Simulation summary

formula, system, functional, mean distance between bonded chromium and oxygen atoms [angstrom], closest intermolecular F···C contact [angstrom], closest approach of fluorine atoms in different molecules [angstrom], closest intermolecular F···H contact [angstrom], closest intermolecular Cr···F contact [angstrom]
solid Cr(hfac)3, "molecular solid crystallizing in P21/c, primitive cell containing 4 formula units", rev-vdW-DF2, 1.952, 2.99, 2.75, 2.50, 3.97